Simulation summary

With DFT (r2SCAN), we obtain for Ni_Hf in monoclinic hafnium oxide (-2 charge state with 2 unpaired e⁻) a displacement of Ni from the lattice site of 0.23 Å.